LAK ΔSCF on r²SCAN geometries gives a metal with a share of the trapped electrons at an O vacancy holding one H (charge -1; with two electrons trapped on metals) in a-InGaZnO (In:Ga:Zn = 1:1:2) (remark: not checked against measurements; a learned potential made the glass; without the cell's charged background, about 0.2 eV higher per unit of positive charge; some sites may ionize in a larger cell; some sites include a lasting rearrangement of the glass; most sites are probably less stable than at charge +1) a core-level In 3d binding-energy shift (relative to its element's mean in the defect-free film, mean over the 7 sites where it's bonded to 3 O) of -0.23 eV and a core-level In 3d binding-energy shift (relative to its element's mean in the defect-free film, mean over the 12 sites where it's bonded to 4 O) of -0.48 eV.

transition-state theory on r²SCAN+rVV10 gives the reaction O-W(NtBu)2(NMe2)* + H2O → O-W(NtBu)(NHtBu)(NMe2)(OH)* (addition across a double bond; following O-H* + W(NtBu)2(NMe2)2 → O-W(NtBu)2(NMe2)* + HNMe2; the grafted W is bonded to one O of the surface) on α-cristobalite SiO₂(101) surface with 4.9 single silanol groups/nm² (slab area 1.63 nm² per cell) (remark: not checked against measurements) a log10 of the rate of crossing the barrier in s⁻¹ (from the gas at 1 Torr, per free site, 400 °C) of 4.6, a log10 of the rate constant of crossing the barrier in s⁻¹ (from the adsorbed state, 100 °C) of 8.2, a log10 of the rate constant of crossing the barrier in s⁻¹ (from the adsorbed state, 200 °C) of 9.1, a log10 of the rate constant of crossing the barrier in s⁻¹ (from the adsorbed state, 300 °C) of 9.7 and a log10 of the rate constant of crossing the barrier in s⁻¹ (from the adsorbed state, 400 °C) of 10.1.

r²SCAN+rVV10//rev-vdW-DF2 predicts that the reaction Ru(acac)2(CO)2* → Ru(CH3C(O)CC(CH3)O)(acac)(CO)2* + H* on Al-terminated RuAl(100) precovered with 1.9 acac per nm² (1.61 nm² cell, acac: acetylacetonate) (remark: the same calculation in rev-vdW-DF2 missed its lab check on clean surfaces' barriers; any barrier to entering the layer is left out) has an energy of the transition state relative to the gas-phase reactant of -3.25 eV.

RPBE gives in-plane Ag diffusion at the Ir(111)/TiN(111) coincidence interface (Ti-terminated TiN) (domain-matched at 16:13 surface unit cells, 13.9° twist, TiN carrying strains of 0.8% and 0.8%) (remark: the same calculation in r2SCAN missed its lab check; an idealized interface) an energy of the substitutional Ag above the most stable state of Ag there of 0.00 eV.

r²SCAN+rVV10 gives the reaction Si-C + CH3OH → Si-OCH3 + H-C of one molecule with one Si-C bond in a-SiC:H (42 at.% H, Si₄₀C₄₄H₆₀) (at one typical 1.89 Å bond of the attacked SiC4 unit, leaving-group C attached to 2 H and 2 Si, its other bonds at 105°, 107° and 115° to this one) (remark: the glass is a bond-switching model; the highest of 2 saddles; rough, as the saddle's unstable mode wasn't resolved; a higher saddle may lie on the way) a zero-point correction to the transition-state energy (relative to the free gas and the empty glass) of 0.05 eV.

r²SCAN ΔSCF on r²SCAN+rVV10 geometries predicts that a Co atom (in C12H9Co2O6; bonded to 5 C, and to 2 Ru of the surface) of reacted dicobalt hexacarbonyl tert-butylacetylene (split into C12H9Co2O6 (on O and Ru) and H (on Ru)) on 0.25 ML O(hcp)/Ru(0001)-(2×2) (θ = 0.57 nm⁻²) (remark: its lab check passed, but had no case like this; its calibration, in a metal, may not carry over; other products may be lower; less sure for a transition metal in a compound) has a core-level Co 2p3/2 binding energy (from the Fermi level, calibrated to one measured line) of 779.29 eV.

r²SCAN molecular dynamics predicts that the recoil ejection of S from the surface of monolayer of MoS2, then modified (S replaced by 2 O: 2.9 per nm²) (S sitting 2.17 Å below the top atom, 4-fold coordinated to substrate Mo, one run after a 7.75 eV kick straight out along the normal, lateral cell area 1.40 nm², 0 K) has a magnetic moment within the S's atomic spheres (at 8.1 fs) of 0.01 μB, a magnetic moment within the S's atomic spheres (at 17.57 fs) of 0.02 μB, a magnetic moment within the S's atomic spheres (at 27.66 fs) of 0.30 μB, a magnetic moment within the S's atomic spheres (at 43.21 fs) of 0.81 μB, a magnetic moment within the S's atomic spheres (at 61.12 fs) of 0.99 μB and a magnetic moment within the S's atomic spheres (at 82.12 fs) of 1.10 μB.

hybrid DFT (HSE06) gives a Ga atom (bonded to 3 N at 1.88 to 1.89 Å; 2.4 Å from the defect's centre; 1.2 Å into the GaN from the interface at the Ga face (0001) of GaN) at an O vacancy (charge +2; 1.1 Å into the amorphous Al2O3 from the interface at the Ga face (0001) of GaN) in a stack of Al₂O₃/GaN(0001) stack (remark: one small model of the interface; the glass has partly ordered; includes a wider rearrangement of the stack) an intrinsic-atomic-orbital (IAO) charge of Ga (ground state) of 0.94 e.

HSE06 ΔSCF on r²SCAN+rVV10 geometries gives a surface O atom (bonded to H and Hf, and to Hf of the adsorbate; accepting an H bond from O; 2.1 Å below the adsorbate-free surface's top heavy atom) beside the adsorbed product of the step O-Hf(NMe2)3* + H2O → O-Hf(NMe2)2(OH)* + HNMe2 (earlier: Hf(NMe2)4 binds at O-H and loses NMe2 as HNMe2) on HfO₂ (amorphous, 6.7 surface OH per nm²) (θ = 0.84 nm⁻²) (remark: its lab check passed, but had no case like this; one small patch, and a learned potential made the glass; the product may have lower forms) a core-level O 1s binding energy (from the vacuum level of the adsorbate-free surface, calibrated to one measured line) of 536.21 eV and a core-level O 1s binding-energy shift (relative to the substrate's own line) of 1.86 eV.

PBEsol on HSE06 geometries gives a Hf-on-Al substitution paired with a Mg-on-Al substitution (HfAl–MgAl) in alpha-aluminum(III) oxide (charge +1, spin 1/2, about C1 symmetry, nucleus: Mg with 6 O at 1.89 to 2.36 Å, part of the defect, 2.36 Å from the atom with the most spin) (remark: the isotropic part lacks core polarization) an isotropic ²⁵Mg hyperfine coupling a of 1.08 MHz and an axial ²⁵Mg hyperfine coupling b (A∥ = a + 2b) of -0.30 MHz.

DFT (r2SCAN) predicts that a Sn-on-Ga substitution paired with the As vacancy (SnGa–VAs) in zinc blende gallium monoarsenide [F-43m, no. 216] (spin magnetic moments of 1 and 0 μB in charge states +1 and 0, respectively, metastable in charge state +1) (remark: one charge is never the lowest (negative U); one vibration describes it poorly; such barriers missed their lab check, and real ones can be far lower) has a classical capture barrier from the configuration-coordinate curves (electron capture at charge +1) of 0.06 eV.

PBEsol on r²SCAN+rVV10 geometries gives a perovskite BaTiO₃ supercell of 8 formula units with 1 Ti replaced by Mg and another 1 by W (lowest-energy config. found, stress = 0, SG Cm, pseudocubic a ≤ b ≤ c) (remark: not checked against measurements) a mean Born effective charge of O along a of -2.93 e, a mean Born effective charge of O along b of -2.93 e and a mean Born effective charge of O along c of -2.82 e.